{"formula": "Cd4SSeTe2", "sg": "Fmm2", "xc": "PBEsol", "energy relative to the Pmm2 order [meV/atom]": -0.901}
{"formula": "ZnBeSeTe", "sg": "I-4m2, no. 119", "xc": "PBEsol", "energy relative to the Pmm2 order [meV/atom]": 6.219}
{"formula": "SiSSe", "sg": "I-4m2, no. 119", "xc": "MACE-MPA-0+D3(BJ) (machine-learned potential)", "energy relative to the Pmm2 order [meV/atom]": 4.999}
{"formula": "CoScBC", "sg": "Pm, no. 6", "case": "Pm ordered phase, 100% dissimilar pairs", "xc": "HSE06", "remark": "doubtful: it includes the strain energy of another functional's geometry", "energy relative to the Pmm2 order [meV/atom]": -38.16}
{"formula": "PbSnTe2", "sg": "Pmmm", "xc": "AM05+SOC", "remark": "doubtful: it includes the strain energy of another functional's geometry", "energy relative to the Pmm2 order [meV/atom]": 0.671}
{"formula": "PdNiCo6", "sg": "Pm, no. 6", "case": "Pm ordered phase, 56% dissimilar pairs", "xc": "HSE06", "remark": "doubtful: it includes the strain energy of another functional's geometry", "energy relative to the Pmm2 order [meV/atom]": 0.118}
{"formula": "Ni3RuCu3Mo", "sg": "Aem2, no. 39", "xc": "vdW-DF", "remark": "doubtful: it includes the strain energy of another functional's geometry", "energy relative to the Pmm2 order [meV/atom]": -50.29}
{"formula": "ordered InAs0.25Sb0.75", "sg": "Amm2, no. 38", "xc": "r2SCAN", "energy relative to the Pmm2 order [meV/atom]": 6.236}
{"formula": "Y2ScGaN4", "sg": "C2", "xc": "LDA", "remark": "doubtful: it includes the strain energy of another functional's geometry", "energy relative to the Pmm2 order [meV/atom]": 24.20}
{"formula": "CdHgSSe", "sg": "Ima2", "xc": "PBE0", "remark": "doubtful: it includes the strain energy of another functional's geometry", "energy relative to the Pmm2 order [meV/atom]": -0.219}
{"formula": "GaAlS2Te", "sg": "Imm2, no. 44", "xc": "r2SCAN0", "remark": "doubtful: it includes the strain energy of another functional's geometry", "energy relative to the Pmm2 order [meV/atom]": -0.040}
{"formula": "CaSnCd2O4", "sg": "Aem2", "xc": "LDA", "remark": "doubtful: it includes the strain energy of another functional's geometry", "energy relative to the Pmm2 order [meV/atom]": -88.61}